With ωB97M-V//ωB97X-D3(BJ), we obtain for the reaction CaF2(g) + e⁻ → CaF⁺(g) + F⁻(g) + e⁻ (remark: not checked against measurements) a 0 K thermochemical limit for the reaction of 8.43 eV.

With ωB97M-V//ωB97X-D3(BJ), we obtain for the gas-phase dissociative ionization e⁻ + Zr(vinyl)(OMe)3 → Zr(vinyl)(OMe)2⁺ + OCH3 + 2 e⁻ (remark: not checked against measurements) a 0 K thermochemical limit for the reaction of 10.62 eV.

Calculations on the gas-phase dissociative electron attachment e⁻ + tBu-amd → CH3C(N)NC(CH3)3⁻ + tBu (parent molecule: the neutral radical of the N,N'-di-tert-butylacetamidinato ligand) with r2SCAN-D4//ωB97X-D3(BJ) (remark: not checked against measurements) yield a 0 K thermochemical limit for the reaction of 0.61 eV.

With PBE0-D3(BJ)//ωB97X-D3(BJ), we obtain for the gas-phase dissociative ionization e⁻ + GaMe2(OEt) → GaMe(OEt)⁺ + CH3 + 2 e⁻ (remark: not checked against measurements) a 0 K thermochemical limit for the reaction of 9.51 eV.

With B2GP-PLYP-D3(BJ)//ωB97X-D3(BJ), we obtain for the gas-phase dissociative ionization e⁻ + Me2SO → CH3SO⁺ + CH3 + 2 e⁻ (parent molecule: dimethyl sulfoxide) (remark: not checked against measurements) a 0 K thermochemical limit for the reaction of 11.16 eV.

Calculations on the gas-phase dissociative electron attachment e⁻ + CF3OCHF2 → CF3OCF2 + H⁻ (parent molecule: difluoromethyl trifluoromethyl ether) with PBE0-D3(BJ)//ωB97X-D3(BJ) (remark: not checked against measurements) yield a 0 K thermochemical limit for the reaction of 3.66 eV.

With B2GP-PLYP-D3(BJ)//ωB97X-D3(BJ), we obtain for the gas-phase ion-pair formation e⁻ + SiBr(NMe2)2 → SiBr(NMe2)⁺ + NMe2⁻ + e⁻ (remark: not checked against measurements) a 0 K thermochemical limit for the reaction of 9.87 eV.

With B2GP-PLYP-D3(BJ)//ωB97X-D3(BJ), we obtain for the gas-phase ion-pair formation e⁻ + GaMe2(PH3) → GaMe2⁻ + PH3⁺ + e⁻ (remark: not checked against measurements) a 0 K thermochemical limit for the reaction of 9.06 eV.

With CCSD(T)//ωB97X-D3(BJ), we obtain for the gas-phase dissociative ionization e⁻ + ZnMe(nBu) → ZnMe + nBu⁺ (rearranged) + 2 e⁻ (remark: not checked against measurements) a 0 K thermochemical limit for the reaction of 10.22 eV.

With CCSD(T)//ωB97X-D3(BJ), we obtain for the gas-phase electron-impact dissociative ionization V(SiH3)3 + e⁻ → V(SiH3)2⁺ (rearranged) + SiH3 + 2e⁻ (remark: not checked against measurements; a large triples correction) a 0 K thermochemical limit for the reaction of 7.70 eV.

With PBE0-D3(BJ)//ωB97X-D3(BJ), we obtain for the gas-phase dissociative ionization e⁻ + NFCl → NF⁺ + Cl + 2 e⁻ (remark: not checked against measurements) a 0 K thermochemical limit for the reaction of 14.46 eV.

With PBE0-D3(BJ)//ωB97X-D3(BJ), we obtain for the gas-phase ion-pair formation e⁻ + SiHCl2I → SiHClI⁺ + Cl⁻ + e⁻ (remark: not checked against measurements) a 0 K thermochemical limit for the reaction of 8.62 eV.